Calculated properties

transition-state theory on RPBE with r2SCAN+rVV10's prefactor predicts that a single Cu adatom at an A step (with a square microfacet), with Sn in every second site of its edge, of Cu(111) (remark: the same calculation in r2SCAN+rVV10 missed its lab check on barriers; the adatom is metastable, as it's lower once it enters or rearranges the surface; the added element's arrangement is assumed; only a scale, as the barrier is under 3 kT) has a rate per path of hopping on the terrace (25 °C) of 1.8e+11 s⁻¹, a rate per path of hopping on the terrace (100 °C) of 2.9e+11 s⁻¹, a rate per path of hopping on the terrace (250 °C) of 5.1e+11 s⁻¹ and a rate per path of hopping on the terrace (400 °C) of 6.9e+11 s⁻¹.
transition-state theory on RPBE with PBEsol's prefactor predicts that an isolated Mo adatom at a close-packed step edge of Rh(100) (remark: the same calculation in r2SCAN+rVV10 missed its lab check on barriers) has a rate per path of hopping on the terrace (25 °C) of 1.8e-09 s⁻¹, a rate per path of hopping on the terrace (100 °C) of 3.3e-05 s⁻¹, a rate per path of hopping on the terrace (250 °C) of 2.3 s⁻¹ and a rate per path of hopping on the terrace (400 °C) of 1100 s⁻¹.
transition-state theory on r2SCAN+rVV10 gives a single copper adatom at the B-type step edge, with its triangular microfacet, on iridium (111) (remark: this method missed its lab check on barriers; the program warned about an electronic state) a rate per path of hopping on the terrace (25 °C) of 3e+09 s⁻¹, a rate per path of hopping on the terrace (100 °C) of 1.1e+10 s⁻¹ and a rate per path of hopping on the terrace (250 °C) of 5.2e+10 s⁻¹.